First-principles data

hybrid DFT (HSE06) gives the complex formed by antisite N on the B sublattice and a Be atom occupying a B lattice site (N_B–Be_B) in h-boron nitride (experimental lattice parameters, charge state 0, Cs symmetry) a mean separation of the defect's nitrogen atom from 2 neighbouring nitrogen atoms of 1.359 Å.